Calculated properties

| crystal | space group | theory | remark | magnetization M [μ_B/atom] |
|---|---|---|---|---|
| LaCu | Pnma | r2SCAN | - | 0.00 |
| NdBiO2Cl2 | P4mm | r²SCANh | 4f moments left out | 0.00 |
| Cd4OS3 | P-43m | r2SCAN | - | 0.00 |
| CdSn2As2 | I41/amd | r²SCAN+rVV10 | - | 0.00 |
| Rb2Pd3Se4 | Fddd | r²SCAN+rVV10 | - | 0.00 |
| monocalcium arsenate | P-1 | r²SCAN+rVV10 | - | 0.00 |
| MnP-type platinum monosilicide | - | r2SCAN | - | 0.00 |
| Sc5TeSe5 | C2/m | r2SCAN | - | 0.00 |
| manganese(III) arsenate | P21/c | r2SCAN | - | 0.00 |
| Ba3Sc2WO9 | P-3m1 | r²SCANh | - | 0.00 |
| Rb2PbO3 | Cmc21 | r²SCAN+rVV10 | - | 0.00 |
| PbSnTeO6 | P-31c | r2SCAN | - | 0.00 |
| Ti6Ga4N | C2221 | r2SCAN | - | 0.00 |
| TbBiO3 | R3c | HSE06 | 4f moments left out | 0.00 |
| Ca12MgAg5 | Immm | r2SCAN | - | 0.00 |
| Y2O2Te | C2/c | HSE06 | - | 0.00 |
| Zn7Al | P-6m2 | r²SCAN+rVV10 | - | 0.00 |
| TmCo2Ge2 | I4/mmm | PBEsol | 4f moments left out | 0.00 |
| strontium metaniobate | Pnma | r²SCANh | - | 0.00 |
| Ho2O2Se | P-3m1 | HSE06+D3 | 4f moments left out | 0.00 |
| TlScSe2 | R-3m | r²SCAN+rVV10 | - | 0.00 |
| Sr4Ta2O9 | P-3c1 | r2SCAN | - | 0.00 |
| KLaO2 | R-3m | HSEsol | - | 0.00 |
| Sr2Ca(BO3)2 | C2/c | r2SCAN | - | 0.00 |